First-principles data

BaAgSF(1 0 0) surface in P4/nmm, t_film = 16.8 Å
functional: r2SCAN+SOC
remark: doubtful: it includes the strain energy of another functional's geometry
surface energy γ: 0.68 J m-2

scandium(III) telluride (Sc2Te3) in Immm, (0 1 0)-oriented surface, t_film = 14.4 Å
functional: r2SCAN+SOC
remark: doubtful: it includes the strain energy of another functional's geometry
surface energy γ: 0.30 J m-2

ZrAg2In in Fm-3m, (110) surface, 9.5 Å film
functional: HSE
remark: doubtful: it includes the strain energy of another functional's geometry
surface energy γ: 1.24 J m-2

Ta4Ru(1 0 0) surface in I4/m, t_film = 7.2 Å
functional: r²SCAN
surface energy γ: 2.96 J m-2

MnGaAl2(1 0 0) surface in I4/mmm, t_film = 7.5 Å
functional: PET-OMat-S (machine-learned potential)
surface energy γ: 1.29 J m-2

Hf2GeN(11-20) surface in P6_3/mmc, t_film = 8.0 Å
functional: HSE
remark: doubtful: it includes the strain energy of another functional's geometry
surface energy γ: 1.72 J m-2

zinc polonide (ZnPo) in F-43m, (1 1 0)-oriented surface, t_film = 11.1 Å
functional: HSE
surface energy γ: 0.20 J m-2

rubidium perrhenate (RbReO4) in I4_1/a, (0 0 1)-oriented surface, t_film = 16.2 Å
functional: SevenNet-0 (machine-learned potential)
surface energy γ: 0.15 J m-2

Ru4AuAl5(1 1 0) surface in P4/mmm, t_film = 4.3 Å
functional: LDA
remark: doubtful: it includes the strain energy of another functional's geometry
surface energy γ: 2.57 J m-2

Sc2Se3 in P21/m, (010) surface, 7.6 Å film
functional: r2SCAN+D3(BJ)-ATM
surface energy γ: 0.82 J m-2

NbWMo4 in Cmm2, (010) surface, 8.9 Å film
functional: MACE-MPA-0 (machine-learned potential)
surface energy γ: 2.77 J m-2

tin dioxide (SnO2) in Pnma, (0 0 1)-oriented surface, t_film = 16.9 Å
functional: GGA-PBEsol
surface energy γ: 0.77 J m-2

Mn5Co2(1 1 0) surface in C2/c, t_film = 7.9 Å
functional: SOGGA
remark: doubtful: it includes the strain energy of another functional's geometry
surface energy γ: 3.82 J m-2

NbCo2Cu(1 1 0) surface in Fm-3m, t_film = 10.2 Å
functional: HSE
remark: doubtful: it includes the strain energy of another functional's geometry
surface energy γ: 2.80 J m-2

TaNbWMo(1 1 0) surface in P4mm, t_film = 4.5 Å
functional: r²SCAN
surface energy γ: 2.95 J m-2

Na2InGaSe4(1 0 0) surface in I-4, t_film = 6.7 Å
functional: BEEF-vdW
remark: doubtful: it includes the strain energy of another functional's geometry
surface energy γ: 0.44 J m-2

Pt5Cu4 in I4/mmm, (100) surface, 4.0 Å film
functional: MACE-MPA-0 (machine-learned potential)
surface energy γ: 1.63 J m-2

Ti4Ta4W3 in C2/m, (110) surface, 8.9 Å film
functional: r²SCAN
surface energy γ: 2.70 J m-2

ScInZnSe3(1 1 0) surface in Cmcm, t_film = 3.7 Å
functional: r²SCAN
surface energy γ: 0.54 J m-2

InAl3N4(11-20) surface in R3m, t_film = 8.0 Å
functional: HSEsol+SOC
remark: doubtful: it includes the strain energy of another functional's geometry
surface energy γ: 1.94 J m-2

Mg4Co(0 0 1) surface in C2/c, t_film = 11.7 Å
functional: HSE
remark: doubtful: it includes the strain energy of another functional's geometry
surface energy γ: 0.88 J m-2

HgZnO2(11-20) surface in R-3m, t_film = 6.4 Å
functional: r²SCAN
surface energy γ: 0.47 J m-2

BaCuGa2 in Cmcm, (001) surface, 10.6 Å film
functional: SOGGA
remark: doubtful: it includes the strain energy of another functional's geometry
surface energy γ: 1.02 J m-2

ScZr2Ni2 in P4/mbm, (100) surface, 10.9 Å film
functional: HSE
remark: doubtful: it includes the strain energy of another functional's geometry
surface energy γ: 1.60 J m-2